Calculated properties

formula, system, theory, remark, molecular adsorption energy (negative if bound) [eV]
amorphous HfO2 with 6.7 OH per nm², "(2,4-dimethylpentadienyl)(ethylcyclopentadienyl)ruthenium adsorbed, 1.19 nm² cell", optB88-vdW//r2SCAN+rVV10, not checked against measurements; one patch of a glass that a learned potential made, -1.50
"TiN (100), bare", "TiCl4 adsorbed on a full inhibitor layer of bis(dimethylamino)dimethylsilane (bound by SiMe2(NMe2)2 → SiC4H12N* + C2H6N*; 1.1 per nm²), in-plane cell area 1.78 nm²", rev-vdW-DF2//r2SCAN+rVV10, not checked against measurements, -2.52
a-SiO₂ (4.1 OH/nm²), "tricarbonyl(trimethylenemethane)ruthenium adsorbed on a full inhibitor layer of benzotriazole (bound by benzotriazole + OH* → C6H4N3* + H2O; 2.1 per nm²), in-plane cell area 1.45 nm²", r2SCAN+rVV10, not checked against measurements; one patch of a glass that a learned potential made; the slab has a lower form, -0.79
clean (111) facet of Cu, "bis(ethylcyclopentadienyl)ruthenium adsorbed on a full inhibitor layer of benzotriazole (bound by benzotriazole → C6H4N3* + ½ H2; 4.7 per nm²), less one molecule per cell,, in-plane cell area 1.48 nm²", rev-vdW-DF2//r2SCAN+rVV10, not checked against measurements, -0.54